Task: estimate the r²SCAN result for Ni2Ir (P-3m1).
Answer: field gradient Vzz (Ni) 1.04 ×10²¹ V/m², field gradient's asymmetry (Ni) 0.00, quadrupole coupling size (Ni) 4.08 MHz and highest NQR line (Ni) 2.04 MHz

Q: What does r²SCAN give for Ba2Zn6Ge3 (barium zinc germanide) (P-62m, #189)?
A: The field gradient Vzz (Ba) is 0.06 ×10²¹ V/m², the field gradient's asymmetry (Ba) is 0.00, the quadrupole coupling size (Ba) is 0.339 MHz, the highest NQR line (Ba) is 0.169 MHz, the field gradient Vzz (Ge) is -5.08 ×10²¹ V/m² and the field gradient's asymmetry (Ge) is 0.45.

Task: estimate the r²SCAN result for Rh4PdB2 (rhodium palladium boride) (Ima2, #46).
Answer: field gradient Vzz (Pd) 1.78 ×10²¹ V/m², field gradient's asymmetry (Pd) 0.77, quadrupole coupling size (Pd) 28.4 MHz and highest NQR line (Pd) 7.80 MHz

Task: estimate the r²SCAN+U+rVV10 result for V3ICl7 (P3m1, #156).
Answer: field gradient Vzz (V) -5.72 ×10²¹ V/m², field gradient's asymmetry (V) 0.03, quadrupole coupling size (V) 7.19 MHz, highest NQR line (V) 1.54 MHz, field gradient Vzz (I) 6.59 ×10²¹ V/m² and field gradient's asymmetry (I) 0.34

Q: What does r²SCAN give for Li3Cu2O4 (lithium copper oxide) (C2/m, #12)?
A: The field gradient Vzz (Cu) is -8.45 ×10²¹ V/m², the field gradient's asymmetry (Cu) is 0.13, the quadrupole coupling size (Cu) is 44.9 MHz and the highest NQR line (Cu) is 22.5 MHz.

Task: estimate the r²SCAN+rVV10 result for C20H12N2O4Pb (P-1, #2).
Answer: field gradient Vzz (Pb) -15.4 ×10²¹ V/m² and field gradient's asymmetry (Pb) 0.98

Task: estimate the r²SCAN result for Mo2SbS2 (P21/m, #11).
Answer: field gradient Vzz (Sb) 33.9 ×10²¹ V/m², field gradient's asymmetry (Sb) 0.32, quadrupole coupling size (Sb) 445 MHz and highest NQR line (Sb) 131 MHz

Q: What does r²SCAN give for LiFeVSe3 (lithium iron vanadium selenide) (P21/m, #11)?
A: The field gradient Vzz (Li) is 0.08 ×10²¹ V/m², the field gradient's asymmetry (Li) is 0.37, the quadrupole coupling size (Li) is 0.079 MHz, the highest NQR line (Li) is 0.040 MHz, the field gradient Vzz (Fe) is -1.48 ×10²¹ V/m² and the field gradient's asymmetry (Fe) is 0.39.

Task: estimate the r²SCAN+rVV10 result for PtTe (R-3m).
Answer: field gradient Vzz (Te) -10.0 ×10²¹ V/m² and field gradient's asymmetry (Te) 0.00

Q: What does r²SCAN give for YCoSi (yttrium cobalt silicide) (P4/nmm, #129)?
A: The field gradient Vzz (Y) is 0.99 ×10²¹ V/m², the field gradient's asymmetry (Y) is 0.19, the field gradient Vzz (Co) is 3.20 ×10²¹ V/m², the field gradient's asymmetry (Co) is 0.77, the quadrupole coupling size (Co) is 32.5 MHz and the highest NQR line (Co) is 6.53 MHz.

Q: What does r²SCAN+U+rVV10 give for CsMnI2Cl (P4/mmm, #123)?
A: The field gradient Vzz (Cl) is 12.6 ×10²¹ V/m², the field gradient's asymmetry (Cl) is 0.00, the quadrupole coupling size (Cl) is 24.9 MHz and the highest NQR line (Cl) is 12.5 MHz.

Task: estimate the r²SCAN result for Fe2Co5Si (iron cobalt silicide) (Pbam, #55).
Answer: field gradient Vzz (Fe) -2.09 ×10²¹ V/m², field gradient's asymmetry (Fe) 0.34, field gradient Vzz (Si) -1.02 ×10²¹ V/m² and field gradient's asymmetry (Si) 0.48